DFT results

Mg2Ag4Si2SeS7 [Pm] by r2SCAN meta-GGA => atomic volume 22.0 Å^3/atom
NiPtGe2 [Pmc21, no. 26] by r2SCAN meta-GGA => formation energy per atom -0.37 eV atom⁻¹
VMoN [P3m1, no. 156], with the lattice vectors of TiVN by DFT (PBEsol) => DOS within ~0.2 eV of E_F 0.742 states/eV per atom, average Fermi velocity 4.720 10⁵ m/s, unscreened plasma energy averaged over polarisation directions 6.624 eV, ħω_p,ab 6.400 eV, Drude plasma energy ħω_p along the c axis 7.052 eV, direction-averaged ρλ 5.829 10⁻¹⁶ Ω m²
MgBeCu2F8 [P-1] by MS2 => largest single-site spin moment (m_max) 0.810 μ_B
RuV2Ti2 [R-3m, no. 166] by DFT (PBEsol) => atomic volume 14.0 Å^3/atom
SnAuAg4 [C2, no. 5], uniaxial strain ∥ [001]: -3.6% by DFT-LDA => atomic volume 16.9 Å^3/atom
NbSn2ScO6 [Amm2, no. 38] by r2SCAN meta-GGA => formation energy per atom -2.49 eV atom⁻¹
HgCd4Se5 [I-4m2, no. 119] by DFT (PBEsol) (remark: without LO-TO splitting) => highest Γ-point phonon frequency 193 cm⁻¹
In5P3AsSb [Cm, no. 8] by DFT (PBEsol) (remark: without LO-TO splitting) => highest Γ-point phonon frequency 320 cm⁻¹
RhRuSr2Ge2 [P-4m2, no. 115] by PBEsol+SOC (remark: doubtful: it includes the strain energy of another functional's geometry) => formation energy per atom -0.60 eV atom⁻¹
GaAgNiLa [R3m, no. 160] by rev-vdW-DF2 => DOS within ~0.2 eV of E_F 0.727 states/eV per atom, average Fermi velocity 3.652 10⁵ m/s
Li2Ni3Ba [P6/mmm, no. 191] by HSE06 hybrid DFT => minimum optical phonon frequency ω_min at the Γ point (imaginary modes negative) 29.85 cm⁻¹
ScSr2O3Cl [P4/nmm, no. 129], uniaxial strain ∥ [110]: -1.5% by r2SCANh => calculated band-gap energy 5.38 eV
TaNbCN [Pmn21] by DFT (PBEsol) => room-temperature resistivity 21.3 μΩ-cm
CoIrMoW [Pmmm, no. 47], (001)-plane biaxial strain: +1.2% by DFT (PBEsol) => DOS within ~0.2 eV of E_F 0.544 states/eV per atom, average Fermi velocity 5.844 10⁵ m/s, elastic strain energy 6.563 meV atom⁻¹, mean in-plane stress σ_∥ (positive = tensile) 6.392 GPa
WTi2S5Te [P3m1] by PBEsol+DMFT => largest lasting magnetic moment of any d shell in the paramagnetic regime 0.253 μ_B, max. instantaneous d moment 1.560 μ_B, mass enhancement factor 1.158